Simulation summary

LAK on r²SCAN geometries run on amorphous In-Ga-Zn oxide (In:Ga:Zn = 1:1:2), O atom (bonded to 2 In, 1 Ga and 1 Zn; 2.94 Å from the defect) at an O vacancy (charge +2; the missing O was bonded to 1 Ga and 3 Zn; nearest metals Zn at 2.2 Å, Zn at 2.3 Å, Zn at 2.3 Å, Ga at 2.7 Å and Zn at 3.2 Å) (remark: such values missed their lab check; a learned potential made the glass) finished: quadrupole coupling C_Q of ¹⁷O = -3.14 MHz
HSE06 on r²SCAN geometries run on amorphous Ga-Zn oxide (Ga:Zn = 2:1), O atom (bonded to 2 Ga and 1 Zn; 2.60 Å from the defect) at interstitial H (charge -1; as H on metal; nearest metals Ga at 1.6 Å, Zn at 2.1 Å, Zn at 2.8 Å, Ga at 2.9 Å and Zn at 3.5 Å) (remark: such values missed their lab check; a learned potential made the glass; usually not the lowest form at this charge; includes a lasting rearrangement of the glass) finished: quadrupole coupling C_Q of ¹⁷O = 4.63 MHz
hybrid DFT (HSE06) run on t-phase HfO2 (space group P42/nmc) with 6.25 cation% Y and 6.25 cation% V, 0 GPa, Hf28Y2V2O64 quasirandom supercell, single configuration (remark: not checked against measurements; the tetragonal cell is distorted, and is tetragonal only on average) finished: mean optical permittivity = 4.47
rev-vdW-DF2 run on the reaction C2H2* → 2 CH* on Al-terminated θ-CuAl2(001) precovered with 5.5 N per nm², 1.46 nm² cell (remark: this method missed its lab check on clean surfaces' barriers; the barrier may be too high, as the path starts above the reactants' lowest state; the surface itself rearranges; the layer rearranges into a higher form than its reference, and a lower one may exist) finished: energy of the transition state less that on the clean surface, both relative to the gas = -0.15 eV
hybrid DFT (HSE06) run on Ca- and W-codoped o-ZrO2 (Pca2₁), Ca at 3.12% and W at 3.12% of the cation sublattice, 0 GPa, Zr30CaWO64 quasirandom supercell, single configuration (remark: not checked against measurements) finished: Hill bulk modulus = 184 GPa, Hill shear modulus = 101 GPa
HSE06 on r²SCAN geometries run on amorphous In-Ga-Zn oxide (In:Ga:Zn = 2:1:1), Ga atom (bonded to 5 O; 3.35 Å from the defect) at an O vacancy with one H 2.6 Å away (charge -1; as H on metal; the missing O was bonded to 3 In; the metals nearest to the vacant site are In at 1.7 Å, In at 1.8 Å, In at 2.3 Å, In at 3.1 Å and Ga at 3.4 Å) (remark: such values missed their lab check; a learned potential made the glass; it may ionize in a larger cell; metals trap two of the electrons, and in HSE06 such forms are almost never as stable as charge +1; the sign means little, as η is near 1) finished: quadrupole coupling C_Q of ⁷¹Ga = 17.8 MHz
DD-PBE0 on HSE06 geometries run on monoclinic ZrO2 (space group P21/c), Si on Zr's site next to interstitial O, charge +1, spin 1/2, about C1 symmetry, nucleus: O with 3 Zr at 2.05 to 2.12 Å, 2.54 Å from the atom with the most spin finished: isotropic ¹⁷O hyperfine coupling a = -1.87 MHz, axial ¹⁷O hyperfine coupling b (A∥ = a + 2b) = -3.29 MHz, quadrupole coupling eQVzz/h of ¹⁷O = 2.31 MHz, net spin on the atom (in its Voronoi cell) = 0.017 electrons
hybrid DFT (HSE06) run on GaN (gallium mononitride), B replacing Ga neighboring P replacing N, charge +1, spin 1/2, about Cs symmetry, nucleus: Ga with 4 N at 1.93 to 2.00 Å, 4.37 Å from the atom with the most spin, mean of 2 alike (remark: this charge is never the stable one) finished: quadrupole coupling eQVzz/h of ⁶⁹Ga = 12.2 MHz, field-gradient asymmetry η = 0.72, net spin on the atom (in its Voronoi cell) = 0.002 electrons, net s spin on the atom (in its PAW sphere) = -0.001 electrons, net p spin on the atom (in its PAW sphere) = 0.002 electrons, net d spin on the atom (in its PAW sphere) = 0.002 electrons
DFT (r2SCAN) run on InP (space group F-43m) finished: Bader charge of P (on the site beside 4 In) = -0.96 e, Bader charge of In (on the site beside 4 P) = 0.96 e
RPBE at r²SCAN's lattice run on AlAs (aluminium arsenide), Be replacing Al neighboring Si replacing Al, charge state 0, Cs symmetry finished: mean distance from Be to 4 As neighbours (for the defect's Be, 64-site cell, one k-point) = 2.295 Å, mean distance from Si to 4 As neighbours (for the defect's Si, 64-site cell, one k-point) = 2.410 Å
G0W0@ωB97X-D3(BJ)//ωB97X-D3(BJ) run on gaseous IF5, name: iodine pentafluoride (remark: not checked against measurements) finished: binding energy of occupied level 8 (counted from the highest, with levels of like energy grouped) = 25.6 eV, binding energy of occupied level 9 (counted from the highest, with levels of like energy grouped) = 37.7 eV, binding energy of occupied level 10 (counted from the highest, with levels of like energy grouped) = 39.7 eV
r²SCAN molecular dynamics run on Mo(110), with half a layer of O in threefold hollows (2×1), then modified (added F: 7.2 per nm²), recoil ejection of F from the surface, 1.12 nm² slab at 0 K, F launched at 5.287 eV along the outward normal from 0.02 Å below the top atom, 3 bonds to substrate Mo, single run finished: magnetic moment within the F's atomic spheres (at 7.6 fs) = 0.00 μB, magnetic moment within the F's atomic spheres (at 16.56 fs) = 0.00 μB, magnetic moment within the F's atomic spheres (at 25.85 fs) = 0.00 μB, magnetic moment within the F's atomic spheres (at 39.94 fs) = 0.43 μB, magnetic moment within the F's atomic spheres (at 56.84 fs) = 0.51 μB
HSE06 on r²SCAN geometries run on amorphous indium gallium zinc oxide with an atomic ratio of In:Ga:Zn = 4:2:3, O atom (bonded to 1 In and 3 Zn; 3.33 Å from the defect) at an O vacancy holding one H (charge -1; as H on metal; the missing O was bonded to 1 In, 1 Ga and 1 Zn; nearest metals Ga at 1.8 Å, Zn at 2.5 Å, In at 2.6 Å, Zn at 3.0 Å and In at 3.5 Å) (remark: such values missed their lab check; a learned potential made the glass; it may ionize in a larger cell; metals trap two of the electrons, and in HSE06 such forms are almost never as stable as charge +1) finished: quadrupole coupling C_Q of ¹⁷O = 0.96 MHz
r²SCAN+rVV10 run on a free-standing (211) film of 5 cation layers cut from antipolar orthorhombic (Pbca) Hf0.5Zr0.5O2, indexed on a 10.0 × 5.2 × 5.1 Å cell, Hf and Zr in alternate planes, with 4 × (O replaced by 2 F) on each face per 90 Å² cell (remark: not checked against measurements) finished: surface energy (mean of both faces, relative to the crystal and free HF and H2O at 0 K) = -0.06 J/m², energy relative to the bulk monoclinic (P21/c) phase and free HF and H2O at 0 K = 4.4 meV per cation, energy of the crystal that it was cut from relative to the bulk monoclinic (P21/c) phase = 21.6 meV per cation, energy change from the bare film (per O replaced by 2 F, taking up HF and giving off H2O, negative if favorable) = -2.280 eV, magnitude of the difference between its faces' vacuum levels = 0.07 eV, change in ionisation energy from the bare film (from the bulk band edge, mean of both faces) = 0.82 eV
PBE0-D3(BJ)/SMD//B3LYP-D4 run on reaction of the F⁻ anion with SiF3–NHBH2 (model compound for SiBN) that cleaves the Si–N linkage in water, extra explicit waters: 3, etchant: 1 M, mechanism: associative (remark: this method missed its lab check; no saddle was found, so a constrained structure stands in for it) finished: Gibbs energy of the first transition state relative to the separated reactants (Si-F forms, 25 °C) = 23.6 kJ/mol
harmonic transition-state theory on r²SCAN+rVV10//rev-vdW-DF2 run on the reaction Rh(C2H4)2(acac)* → Rh(C2H4)2* + acac* on Rh(111) precovered with 1.3 acac per nm², 1.57 nm² cell, acac: acetylacetonate (remark: the same calculation in rev-vdW-DF2 missed its lab check on clean surfaces' barriers; the slab's lower magnetic state isn't used; may be too fast, as any rise to the separated fragments isn't counted) finished: log10 of the forward rate constant in s⁻¹ (200 °C) = 6.0, log10 of the forward rate constant in s⁻¹ (300 °C) = 7.3, log10 of the forward rate constant in s⁻¹ (400 °C) = 8.2
r²SCAN+rVV10 run on C on N's site beside a vacancy of N in free-standing monolayer h-BN (remark: a lower bound, as the guest's own compounds aren't counted; not checked against measurements) finished: formation energy when neutral (B-rich, with C from graphite) = 4.83 eV, formation energy when neutral (N-rich, with C from graphite) = 10.21 eV
ωB97M-V/C-PCM//B3LYP-D4 run on the aqueous cleavage of the Si-Cl bond of Si(SiH3)3-Cl (a cluster model of silicon after a halogen's etch) by OH⁻, 4 further explicit waters, etchant at 1 mol/L, associative path (remark: this method missed its lab check; rough, as its top isn't a saddle) finished: Gibbs energy barrier at 25 °C (largest rise from the reactants or any minimum reached first) = 31.4 kJ/mol, log10 of the Eyring rate per bond in s⁻¹ (25 °C, 1 mol/L of etchant) = 7.3
DFT (PBEsol) run on rhenium adatom on silver (111), no reaction with the surface (remark: the same calculation in r2SCAN+rVV10 missed its lab check) finished: binding energy against the free atom (positive if bound) = 2.47 eV
LAK on r²SCAN geometries run on Al-site-doped AlSb (F-43m) with 5.4×10²⁰ Zn atoms per cm³ (3.12% of that sublattice), neutral dopants in a periodic supercell, lattice constants fixed at the undoped r2SCAN+rVV10 values, without SOC (remark: not checked against measurements) finished: energy of the conduction valley at L relative to the band edge (undoped host) = 0.216 eV, change on doping in the energy of the conduction valley at L relative to the band edge = -0.005 eV, energy of the conduction valley at Γ relative to the band edge (undoped host) = 0.705 eV, change on doping in the energy of the conduction valley at Γ relative to the band edge = -0.014 eV
ωB97M-V/SMD//B3LYP-D4 run on 2nd TS of Si-N scission in SiCN wet etching (etchant H3PO4, water solvent, cluster model SiF3-NHSi(CH3)3), 3 further explicit waters, etchant at 1 mol/L, associative path; at this point: H transfer finished: Si-N Wiberg bond order (bond to the leaving group) = 0.68, intrinsic atomic orbital charge on the central Si = 1.97 e, intrinsic atomic orbital charge on the leaving N = -1.09 e
DFT (PBEsol) run on single Ge adatom on Ge(100)-(2×1), with one H on each dimer atom (remark: the same calculation in r2SCAN+rVV10 missed its lab check on barriers) finished: hopping diffusion barrier in the easiest direction = 0.868 eV, hopping diffusion barrier in the second easiest direction = 1.127 eV
HSE06 ΔSCF on r²SCAN geometries run on amorphous In-Ga-Zn oxide (In:Ga:Zn = 5:1:6), O atom (of those within 4 Å) whose 1s level changes most at interstitial H (charge -1) (remark: not checked against measurements; a learned potential made the glass; without the cell's charged background, about 0.2 eV higher per unit of positive charge; some sites include a lasting rearrangement of the glass; most sites probably have a lower form) finished: core-level O 1s binding-energy shift (relative to its element's mean in the defect-free film, mean over 28 sites) = -0.08 eV, core-level O 1s binding-energy shift (relative to its element's mean in the defect-free film, lowest of 28 sites) = -0.95 eV, core-level O 1s binding-energy shift (relative to its element's mean in the defect-free film, highest of 28 sites) = 0.84 eV, core-level O 1s binding-energy shift (relative to its element's mean in the defect-free film, mean over the 5 sites where it's bonded to 1 In and 3 Zn) = -0.01 eV
LAK on r²SCAN geometries run on amorphous In-Ga-Zn oxide (In:Ga:Zn = 4:1:1), O atom (bonded to 3 In and 1 Zn; 2.96 Å from the defect) at an O vacancy (charge 0; the missing O was bonded to 3 In and 2 Zn; nearest metals In at 1.5 Å, In at 2.3 Å, In at 2.4 Å, Zn at 2.4 Å and Zn at 2.5 Å) (remark: such values missed their lab check; a learned potential made the glass) finished: quadrupole coupling C_Q of ¹⁷O = -1.84 MHz
DFT (r2SCAN) run on Nb at the fcc Cu Σ5 (310)[001] symmetric tilt GB, solute on the roomiest Cu site, 0.81 nm² of boundary per solute atom (remark: this method missed its lab check) finished: segregation energy from a substitutional site in bulk Cu (negative if bound) = -1.22 eV
r²SCAN+rVV10 run on CH4/InAs(110), clean surface, adsorbed as the whole molecule, 0.64 per square nanometre finished: deformation energy of the surface = 0.00 eV, deformation energy of the adsorbate = 0.00 eV, interaction energy of the deformed adsorbate and surface = -0.21 eV, nonlocal dispersion term of the adsorption energy = -0.11 eV, zero-point energy change on adsorption = 0.02 eV, highest harmonic wavenumber of the adsorbate = 3133 cm-1
r²SCAN ΔSCF on HSE06 geometries run on SiO2-covered GaN(1-100), O atom (bonded to 3 Si at 1.79 to 1.85 Å; 4.3 Å from the defect's centre; 4.5 Å into the amorphous SiO2 from the interface) at an O vacancy (charge +2; 5.5 Å into the amorphous SiO2 from the interface) in a stack (remark: atoms' shifts narrowly missed their lab check; one small model of the interface) finished: core-level O 1s binding-energy shift (relative to the mean line inside the amorphous SiO2 without the defect) = 3.12 eV
DFT (r2SCAN) run on amorphous indium gallium zinc oxide with an atomic ratio of In:Ga:Zn = 2:3:1, O atom (bonded to 1 In and 2 Ga; 3.22 Å from the defect) at an O vacancy (charge +2; the missing O was bonded to 2 In and 2 Zn; nearest metals In at 1.8 Å, Zn at 2.0 Å, Zn at 2.3 Å, In at 3.0 Å and Ga at 3.3 Å) (remark: such values missed their lab check; a learned potential made the glass) finished: quadrupole coupling C_Q of ¹⁷O = 5.42 MHz, field-gradient asymmetry η = 0.24
DFT (r2SCAN) run on hexagonal La2O3 (space group P-3m1), Y on La's site next to a vacancy of La, charge -3 finished: Bader charge of O (one atom 1.4 Å from the defect's centre) = -1.35 e, Bader charge of O (one atom 2.1 Å from the defect's centre) = -1.40 e, Bader charge of O (mean over 2 atoms 3.1 Å from the defect's centre) = -1.39 e, Bader charge of La (mean over 2 atoms 3.2 Å from the defect's centre) = 2.07 e, Bader charge of O (one atom 3.2 Å from the defect's centre) = -1.33 e, Bader charge of O (one atom 3.3 Å from the defect's centre) = -1.33 e
optB88-vdW//rev-vdW-DF2 run on H2* dissociation to 2 H* on Al3Ta(110) (Al-terminated, 17.2 Al/nm² precoverage), supercell area of 1.4 nm² (remark: the same calculation in rev-vdW-DF2 missed its lab check on clean surfaces' barriers) finished: reverse activation barrier from the separately adsorbed products = 1.09 eV, energy of the transition state relative to the gas-phase reactant = 1.11 eV, energy of the transition state less that on the clean surface, both relative to the gas = 0.15 eV
rev-vdW-DF2 run on hydroxylated m-HfO2(-111) with 2.3 terminal and 2.3 bridging OH groups per nm², band of the Mo-C stretch of C bonded to Mo and O (mixed with the skeletal bend at C bonded to Mo and O; the lower in wavenumber of 2 such; one mode per cell) at the reacting site after the step Mo(CO)6 → Mo(CO)5* + CO, 1.3 nm² surface cell (remark: such values missed their lab check in r2SCAN+rVV10; the product may have lower forms) finished: harmonic wavenumber = 376 cm-1
RPBE//rev-vdW-DF2 run on SiH3N(CH3)2 adsorbed on Si-terminated C54-TiSi2(111) precovered with 3.9 (Cp) per nm², supercell area of 1.82 nm² (remark: the layer has a lower arrangement that the search missed; a rough estimate, and no saddle; the path's top lies elsewhere) finished: energy to press the molecule through the layer, relative to the gas = 3.06 eV